Computed values

formula, space group, case, expt., theory, remark, result
MgCdSe2 (11-20) surface, "P3m1, no. 156", 8.6 Å thick layer, -, HSE06@PBE, -, calculated band gap 2.9 eV
CoNiGe2Si2 (11-20) surface, "R-3m, no. 166", 7.7 Å thick layer, -, DFT-PBEsol, -, work function 4.9 eV
SiGeN2O, "Cc, no. 9", -, -, DFT-PBE, -, mean electronic relative permittivity 3.715; long-wavelength refractive index (mean over directions) 1.927
C54-TiSi2 (010) surface, -, 8.2 Å thick layer, -, DFT-PBEsol, -, surface energy 2.2 J/m²
Sn2Si3CGe4 (010) surface, "Imm2, no. 44", 6.0 Å thick layer, -, DFT-PBEsol, doubtful: it includes the strain energy of another functional's geometry, surface energy 1.0 J/m²
TaN, "P-62m, no. 189", -, -, DFT-PBE, -, density of states within about 0.2 eV of the Fermi level 0.090 states/eV per atom
L12 MnPt3 (111) surface, "Pm-3m, no. 221", 11.2 Å thick layer, -, DFT-PBEsol, -, spin polarisation near the Fermi level 9.53 %; largest spin moment on one atom 3.910 μB
MgZnO2 (11-20) surface, "P3m1, no. 156", 4.9 Å thick layer, -, DFT-PBE, -, ionization potential 5.6 eV
B2 AgCd (110) surface, -, 9.4 Å thick layer, -, DFT-PBEsol, -, surface energy 0.8 J/m²
ReWS4, Pm, -, -, PBE+D3(BJ), -, mean spacing of the layers 6.025 Å
TiSn3S4Te4, "C2/m, no. 12", -, -, DFT-r2SCAN, -, mean distance from Te to its 4 nearest neighbours 3.022 Å
Li2MgSi, P-43m, "P substituting for Si, 1 in 8", -, DFT-PBEsol, -, substitution energy -0.6 eV
InTiF4, "P-43m, no. 215", -, -, DFT-PBE, -, energy of formation -2.6 eV per atom
SrCaZrRuO6, "I-4, no. 82", -, -, SevenNet-0 (machine-learned potential), -, energy of formation -2.5 eV per atom
WMoN2, Pmm2, "neutral Mo-on-W antisite, 32-atom cell", -, DFT-r2SCAN, -, density of states within about 0.4 eV of the Fermi level 0.526 states/eV per atom
BaSr3F8, Pm-3m, "Lu substituting for Sr, 1 in 6", -, DFT-PBEsol, -, lattice constant a 5.829 Å; mean distance from the doped site to its 8 nearest neighbours 2.272 Å; change in volume per atom -1.616 %
YIn2Cu3O6, "C2/m, no. 12", -, -, DFT-PBEsol, -, mean electron mass 0.62 electron masses
GaAl2N3, "Cm, no. 8", -, -, PET-OMat-S (machine-learned potential), -, volume 11 Å³ per atom
Ga3AlN4, "Pm, no. 6", "neutral O at an interstitial site (O_i), 32-atom supercell, elemental reference states", -, DFT-r2SCAN, doubtful: it includes the strain energy of another functional's geometry, defect formation energy 1.5 eV
ScAg2, "I4/mmm, no. 139", -, "a = 3.519, c = 8.992 Å (MoSi2 type)", DFT-PBE, -, lattice constant a 3.566 Å; lattice constant c 8.977 Å
TaNbN2 (100) surface, "Imm2, no. 44", 7.3 Å thick layer, -, DFT-PBEsol, -, work function 4.3 eV
In3GaGeTe5, C2, "P substituting for Te (site 5 of 5), 1 in 15", -, DFT-r2SCAN, -, substitution energy 0.6 eV
Fe (001) surface, "Fm-3m, no. 225", 3.4 Å thick layer, Fe (Im-3m): mean surface energy 2 J/m² (rounded value), MACE-MPA-0 (machine-learned potential), -, surface energy 2.1 J/m²
Si5Ge7N16, P1, "neutral N vacancy (site 15 of 16), 28-atom cell, from the pure elements", -, SCAN, doubtful: it includes the strain energy of another functional's geometry, defect formation energy 3.8 eV
NaAgCo2O4, "C2/m, no. 12", -, -, PET-MAD-S 1.6 (machine-learned potential), -, shear modulus (Hill average) 54.78 GPa; Young's modulus (Hill average) 148.2 GPa; Poisson's ratio (Hill average) 0.353; longitudinal speed of sound in a polycrystal 6.064 km/s; transverse speed of sound in a polycrystal 2.890 km/s; elastic Debye temperature 450.8 K
η2-AlCu, "C2/m, no. 12", -, -, DFT-PBE, -, density of states within about 0.4 eV of the Fermi level 0.194 states/eV per atom
NbWSi4, "C2/m, no. 12", -, -, DFT-PBEsol, -, shortest distance between two atoms 2.627 Å
PdTaNbS6, -, two-dimensional crystal, -, DFT-PBE, -, density of states within about 0.4 eV of the Fermi level 0.153 states/eV per atom; energy of mixing from PdNb2S6 and PdTa2S6 as such sheets 0.035 meV/atom
Ga2AlInS6, "R3, no. 146", -, -, DFT-r2SCAN, -, hole mass (harmonic mean over directions) 0.624 m_e
CoB (001) surface, "Pnma, no. 62", 5.8 Å thick layer, -, DFT (LDA), -, work function 5.4 eV
Ag2CuIn (11-20) surface, "P3m1, no. 156", 7.4 Å thick layer, -, DFT-PBE, -, work function 4.2 eV
Ca2SeTe (11-20) surface, "R3m, no. 160", 7.1 Å thick layer, -, PET-OMat-S+D3(BJ) (machine-learned potential), -, surface energy 0.5 J/m²